Computed values

Calculations on DyGaPd$_2$(001) surface (No. 62) (2 Pd termination above DyGa) with r2SCAN yield a surface energy σ of 1.37 J m⁻².

With r2SCAN, we obtain for S$_4$Y$_2$Zn(121) surface (No. 62) (a half layer of S termination above S, a half layer of S and S) a surface energy σ of 0.76 J m⁻².

Calculations on the (010) surface of Cs3NaPt2(CN)8·3H2O (C2/c) (ending in Pt2C8N6 over 2 N) with r2SCAN+rVV10 yield a surface energy σ of 0.26 J m⁻².

With r2SCAN, we obtain for C40 vanadium disilicide(10-10) surface (No. 181) (a half layer of V termination above 2 Si) a surface energy σ of 2.34 J m⁻².

With r2SCAN, we obtain for GaZr(001) surface (No. 141) (Zr termination above Ga) a surface energy σ of 1.54 J m⁻².

With r2SCAN, we obtain for BiKO$_2$(010) surface (No. 15) (K termination above Bi) a surface energy σ of 0.20 J m⁻².

With r2SCAN, we obtain for NiAs-type nickel bismuthide(10-10) surface (No. 194) (Bi termination above 2 Ni) a surface energy σ of 0.74 J m⁻².

With r2SCAN, we obtain for a (100) slab of KPO$_2$F$_2$ (potassium difluorophosphate) (No. 62) (a half layer of F termination above K) a surface energy σ of 0.19 J m⁻².